Relaxed structures from a DFT study of the reaction InMe3 → InMe2* + Me* (dissociative adsorption) on bare Ge(100), with buckled dimers (p(2×2))

They can include metastable forms and reference structures, such as a clean host or a free molecule. Learned potentials proposed many of the starting structures, and made any amorphous part.

A slab (C3Ge56H25In), relaxed in r2SCAN+rVV10 with the first 32 atoms held:
85
Lattice="11.3135 0 0 0 11.3135 0 0 0 27.5" pbc="T T F"
H 3.683 0.842 6.007
H 9.322 0.855 6
H 4.815 1.974 6.007
H 10.459 1.992 6
H 0.855 3.665 6
H 6.498 3.683 6.007
H 1.992 4.802 6
H 7.63 4.815 6.007
H 3.665 6.511 6
H 9.34 6.498 6.007
H 4.802 7.649 6
H 10.472 7.63 6.007
H 0.842 9.34 6.007
H 6.511 9.322 6
H 1.974 10.472 6.007
H 7.649 10.459 6
Ge 2.828 0 6.938
Ge 8.485 0 6.938
Ge 0 2.828 6.938
Ge 5.657 2.828 6.938
Ge 2.828 5.657 6.938
Ge 8.485 5.657 6.938
Ge 0 8.485 6.938
Ge 5.657 8.485 6.938
Ge 1.414 1.414 8.352
Ge 7.071 1.414 8.352
Ge 4.243 4.243 8.352
Ge 9.899 4.243 8.352
Ge 1.414 7.071 8.352
Ge 7.071 7.071 8.352
Ge 4.243 9.899 8.352
Ge 9.899 9.899 8.352
Ge 11.307 0.013 9.759
Ge 8.526 2.784 9.76
Ge 2.781 2.876 9.756
Ge 0.001 5.655 9.766
Ge 5.644 5.663 9.759
Ge 2.873 8.444 9.76
Ge 8.445 8.525 9.76
Ge 5.676 11.295 9.756
Ge 4.227 1.431 11.057
Ge 7.101 4.235 11.08
Ge 9.87 7.1 11.099
Ge 1.422 9.869 11.08
Ge 9.916 1.389 11.261
Ge 1.392 4.264 11.262
Ge 4.268 7.054 11.261
Ge 7.057 9.913 11.267
Ge 2.839 0 12.435
Ge 5.657 2.819 12.437
Ge 8.497 5.634 12.48
Ge 0.023 8.474 12.479
Ge 11.274 2.858 12.712
Ge 2.799 5.696 12.712
Ge 5.688 8.458 12.731
Ge 8.512 11.283 12.731
Ge 1.485 1.383 13.984
Ge 7.14 1.584 14.034
Ge 4.273 4.171 13.986
Ge 4.073 9.831 14.033
Ge 9.779 4.298 14.056
Ge 7.279 7.11 14.095
Ge 1.358 7.191 14.055
Ge 9.858 9.689 14.095
Ge 5.069 0.588 14.837
Ge 6.418 4.968 14.846
Ge 0.687 10.552 14.844
Ge 3.328 2.327 15.323
Ge 10.791 6.18 15.276
Ge 8.091 3.27 15.637
Ge 2.387 8.88 15.635
Ge 8.979 7.99 15.757
H 1.025 4.647 16.48
C 0.301 5.36 16.901
H 10.879 4.824 17.501
H 0.826 6.099 17.506
In 2.558 3.088 17.75
H 0.115 1.92 17.794
H 3.759 5.515 17.811
C 0.937 1.889 18.51
C 3.764 4.694 18.53
H 1.268 0.854 18.61
H 4.791 4.348 18.653
H 0.587 2.253 19.475
H 3.385 5.052 19.486

A slab (C3Ge56H25In), relaxed in r2SCAN+rVV10 with the first 32 atoms held:
85
Lattice="11.3135 0 0 0 11.3135 0 0 0 27.5" pbc="T T F"
H 3.683 0.842 6.007
H 9.322 0.855 6
H 4.815 1.974 6.007
H 10.459 1.992 6
H 0.855 3.665 6
H 6.498 3.683 6.007
H 1.992 4.802 6
H 7.63 4.815 6.007
H 3.665 6.511 6
H 9.34 6.498 6.007
H 4.802 7.649 6
H 10.472 7.63 6.007
H 0.842 9.34 6.007
H 6.511 9.322 6
H 1.974 10.472 6.007
H 7.649 10.459 6
Ge 2.828 0 6.938
Ge 8.485 0 6.938
Ge 0 2.828 6.938
Ge 5.657 2.828 6.938
Ge 2.828 5.657 6.938
Ge 8.485 5.657 6.938
Ge 0 8.485 6.938
Ge 5.657 8.485 6.938
Ge 1.414 1.414 8.352
Ge 7.071 1.414 8.352
Ge 4.243 4.243 8.352
Ge 9.899 4.243 8.352
Ge 1.414 7.071 8.352
Ge 7.071 7.071 8.352
Ge 4.243 9.899 8.352
Ge 9.899 9.899 8.352
Ge 11.304 0.009 9.762
Ge 8.522 2.791 9.754
Ge 2.786 2.867 9.763
Ge 0.014 5.646 9.758
Ge 5.644 5.67 9.759
Ge 2.874 8.44 9.758
Ge 8.447 8.528 9.763
Ge 5.668 11.3 9.758
Ge 4.23 1.431 11.079
Ge 7.089 4.224 11.075
Ge 9.882 7.084 11.079
Ge 1.437 9.877 11.079
Ge 9.911 1.402 11.258
Ge 1.392 4.263 11.266
Ge 4.259 7.055 11.268
Ge 7.051 9.921 11.267
Ge 5.626 2.857 12.444
Ge 8.457 5.688 12.444
Ge 2.824 0.005 12.464
Ge 11.309 8.49 12.463
Ge 8.489 0.014 12.727
Ge 11.3 2.824 12.726
Ge 2.836 5.637 12.725
Ge 5.677 8.477 12.725
Ge 7.016 1.545 14.032
Ge 4.291 4.128 14.034
Ge 9.768 4.297 14.032
Ge 7.185 7.022 14.034
Ge 1.449 7.219 14.042
Ge 4.095 9.864 14.042
Ge 1.567 1.442 14.072
Ge 9.871 9.748 14.073
Ge 4.88 0.712 14.85
Ge 10.602 6.432 14.851
Ge 0.706 10.607 14.876
Ge 7.832 3.48 15.35
Ge 6.045 5.268 15.338
Ge 3.263 2.454 15.635
Ge 8.859 8.05 15.635
Ge 2.418 8.895 15.643
H 2.285 5.404 16.976
H 5.932 9.021 16.956
H 9.156 2.147 17.077
C 8.391 2.92 17.151
In 4.708 6.608 17.22
H 7.529 2.528 17.691
H 8.795 3.779 17.687
C 5.63 8.462 17.843
C 2.862 5.68 17.86
H 3.073 4.77 18.424
H 6.524 8.258 18.434
H 4.923 9.055 18.424
H 2.285 6.374 18.469

A slab (C3Ge56H25In), relaxed in r2SCAN+rVV10 with the first 32 atoms held:
85
Lattice="11.3135 0 0 0 11.3135 0 0 0 27.5" pbc="T T F"
H 3.683 0.842 6.007
H 9.322 0.855 6
H 4.815 1.974 6.007
H 10.459 1.992 6
H 0.855 3.665 6
H 6.498 3.683 6.007
H 1.992 4.802 6
H 7.63 4.815 6.007
H 3.665 6.511 6
H 9.34 6.498 6.007
H 4.802 7.649 6
H 10.472 7.63 6.007
H 0.842 9.34 6.007
H 6.511 9.322 6
H 1.974 10.472 6.007
H 7.649 10.459 6
Ge 2.828 0 6.938
Ge 8.485 0 6.938
Ge 0 2.828 6.938
Ge 5.657 2.828 6.938
Ge 2.828 5.657 6.938
Ge 8.485 5.657 6.938
Ge 0 8.485 6.938
Ge 5.657 8.485 6.938
Ge 1.414 1.414 8.352
Ge 7.071 1.414 8.352
Ge 4.243 4.243 8.352
Ge 9.899 4.243 8.352
Ge 1.414 7.071 8.352
Ge 7.071 7.071 8.352
Ge 4.243 9.899 8.352
Ge 9.899 9.899 8.352
Ge 11.305 0.009 9.763
Ge 8.522 2.791 9.754
Ge 2.786 2.867 9.763
Ge 0.013 5.647 9.757
Ge 5.643 5.67 9.76
Ge 2.874 8.44 9.759
Ge 8.447 8.527 9.763
Ge 5.667 11.3 9.757
Ge 4.23 1.431 11.079
Ge 7.09 4.224 11.074
Ge 9.882 7.083 11.079
Ge 1.438 9.876 11.082
Ge 9.911 1.402 11.257
Ge 1.392 4.264 11.265
Ge 4.258 7.055 11.269
Ge 7.05 9.921 11.265
Ge 5.627 2.857 12.443
Ge 8.456 5.687 12.444
Ge 2.824 0.007 12.465
Ge 11.306 8.49 12.465
Ge 8.487 0.013 12.724
Ge 11.3 2.827 12.724
Ge 2.835 5.638 12.725
Ge 5.676 8.478 12.725
Ge 7.016 1.544 14.03
Ge 4.289 4.126 14.033
Ge 9.771 4.299 14.03
Ge 7.187 7.024 14.035
Ge 1.449 7.22 14.044
Ge 4.095 9.866 14.045
Ge 1.565 1.446 14.071
Ge 9.867 9.749 14.071
Ge 4.882 0.712 14.853
Ge 10.604 6.432 14.853
Ge 0.701 10.613 14.868
Ge 7.838 3.476 15.349
Ge 6.048 5.264 15.336
Ge 3.263 2.455 15.634
Ge 8.86 8.049 15.636
Ge 2.41 8.904 15.64
H 5.865 9.038 16.94
H 2.253 5.472 16.967
H 9.165 2.138 17.069
C 8.402 2.912 17.147
In 4.713 6.592 17.227
H 7.542 2.518 17.689
H 8.808 3.769 17.684
C 5.594 8.475 17.835
C 2.849 5.688 17.856
H 3.034 4.747 18.375
H 6.5 8.303 18.415
H 4.875 9.049 18.42
H 2.301 6.374 18.501

A slab (C3Ge56H25In), relaxed in r2SCAN+rVV10 with the first 32 atoms held:
85
Lattice="11.3135 0 0 0 11.3135 0 0 0 27.5" pbc="T T F"
H 3.683 0.842 6.007
H 9.322 0.855 6
H 4.815 1.974 6.007
H 10.459 1.992 6
H 0.855 3.665 6
H 6.498 3.683 6.007
H 1.992 4.802 6
H 7.63 4.815 6.007
H 3.665 6.511 6
H 9.34 6.498 6.007
H 4.802 7.649 6
H 10.472 7.63 6.007
H 0.842 9.34 6.007
H 6.511 9.322 6
H 1.974 10.472 6.007
H 7.649 10.459 6
Ge 2.828 0 6.938
Ge 8.485 0 6.938
Ge 0 2.828 6.938
Ge 5.657 2.828 6.938
Ge 2.828 5.657 6.938
Ge 8.485 5.657 6.938
Ge 0 8.485 6.938
Ge 5.657 8.485 6.938
Ge 1.414 1.414 8.352
Ge 7.071 1.414 8.352
Ge 4.243 4.243 8.352
Ge 9.899 4.243 8.352
Ge 1.414 7.071 8.352
Ge 7.071 7.071 8.352
Ge 4.243 9.899 8.352
Ge 9.899 9.899 8.352
Ge 11.304 0.014 9.757
Ge 8.524 2.791 9.761
Ge 2.783 2.874 9.761
Ge 0.014 5.641 9.761
Ge 5.645 5.667 9.757
Ge 2.872 8.444 9.76
Ge 8.449 8.521 9.757
Ge 5.661 11.307 9.761
Ge 4.217 1.44 11.087
Ge 7.091 4.234 11.081
Ge 9.882 7.083 11.081
Ge 1.434 9.886 11.074
Ge 7.052 9.912 11.249
Ge 9.928 1.405 11.259
Ge 1.396 4.258 11.275
Ge 4.257 7.041 11.263
Ge 0.057 8.439 12.437
Ge 5.668 2.828 12.463
Ge 8.512 5.627 12.46
Ge 2.826 11.31 12.471
Ge 8.485 0 12.692
Ge 11.303 2.835 12.741
Ge 2.826 5.66 12.739
Ge 5.651 8.488 12.709
Ge 7.102 1.559 14.042
Ge 7.173 7.027 14.018
Ge 9.926 9.753 13.968
Ge 1.566 1.444 14.073
Ge 4.205 4.067 14.067
Ge 9.764 4.266 14.061
Ge 1.402 7.204 14.06
Ge 4.084 9.864 14.053
Ge 0.734 10.598 14.845
Ge 4.973 0.678 14.866
Ge 6.358 4.885 14.862
Ge 10.863 6.116 15.259
Ge 9.052 7.863 15.375
Ge 8.088 3.235 15.647
Ge 3.269 2.374 15.694
Ge 2.4 8.888 15.655
H 6.091 10.185 16.613
H 6.876 0.411 17.117
H 0.815 4.875 17.08
C 0.039 5.641 17.107
In 8.732 9.729 17.16
C 6.772 10.657 17.323
H 10.482 5.252 17.635
H 0.422 6.52 17.626
H 10.692 0.159 17.919
H 0.045 9.824 18.013
C 10.485 10.443 18.217
H 6.379 10.531 18.333
H 10.28 10.433 19.289

A slab (C3Ge56H25In), relaxed in r2SCAN+rVV10 with the first 32 atoms held:
85
Lattice="11.3135 0 0 0 11.3135 0 0 0 27.5" pbc="T T F"
H 3.683 0.842 6.007
H 9.322 0.855 6
H 4.815 1.974 6.007
H 10.459 1.992 6
H 0.855 3.665 6
H 6.498 3.683 6.007
H 1.992 4.802 6
H 7.63 4.815 6.007
H 3.665 6.511 6
H 9.34 6.498 6.007
H 4.802 7.648 6
H 10.472 7.63 6.007
H 0.842 9.34 6.007
H 6.511 9.322 6
H 1.974 10.472 6.007
H 7.648 10.459 6
Ge 2.828 0 6.938
Ge 8.485 0 6.938
Ge 0 2.828 6.938
Ge 5.657 2.828 6.938
Ge 2.828 5.657 6.938
Ge 8.485 5.657 6.938
Ge 0 8.485 6.938
Ge 5.657 8.485 6.938
Ge 1.414 1.414 8.352
Ge 7.071 1.414 8.352
Ge 4.243 4.243 8.352
Ge 9.899 4.243 8.352
Ge 1.414 7.071 8.352
Ge 7.071 7.071 8.352
Ge 4.243 9.899 8.352
Ge 9.899 9.899 8.352
Ge 8.523 2.78 9.75
Ge 5.658 0.004 9.765
Ge 11.304 0.003 9.764
Ge 2.792 2.869 9.762
Ge 0.031 5.644 9.755
Ge 5.64 5.67 9.758
Ge 2.863 8.441 9.764
Ge 8.444 8.53 9.755
Ge 4.224 1.451 11.108
Ge 7.073 4.199 11.06
Ge 9.893 7.086 11.053
Ge 1.425 9.872 11.102
Ge 9.917 1.395 11.255
Ge 1.423 4.273 11.27
Ge 4.251 7.055 11.265
Ge 7.042 9.92 11.251
Ge 8.482 5.652 12.371
Ge 2.821 0.002 12.476
Ge 5.612 2.89 12.497
Ge 11.268 8.49 12.492
Ge 8.464 0.013 12.71
Ge 0.016 2.824 12.694
Ge 5.661 8.486 12.706
Ge 2.858 5.649 12.765
Ge 7.168 6.962 13.915
Ge 7.026 1.541 14.027
Ge 9.791 4.277 13.966
Ge 1.57 1.466 14.069
Ge 1.464 7.248 14.063
Ge 9.847 9.794 14.094
Ge 4.089 9.869 14.058
Ge 4.312 4.169 14.151
Ge 10.643 6.383 14.82
Ge 4.899 0.712 14.863
Ge 0.699 10.642 14.862
Ge 7.89 3.465 15.307
Ge 6.159 5.285 15.424
Ge 8.846 7.965 15.486
Ge 3.263 2.438 15.677
Ge 2.386 8.947 15.672
H 5.603 9.21 16.626
H 9.247 2.028 16.919
C 8.521 2.828 17.061
In 6.898 6.951 17.463
H 7.674 2.45 17.633
H 8.985 3.648 17.607
C 5.71 8.761 17.614
H 4.719 8.546 18.012
H 6.224 9.463 18.272
H 9.084 5.839 18.686
C 8.067 6.013 19.035
H 7.622 5.061 19.324
H 8.101 6.674 19.902
